According to mBEEF, Al2AgCuTe4 (space group I-4) has an energy of mixing from AgAlTe2 and CuAlTe2 in the I-42d structure of 6.595 meV/atom.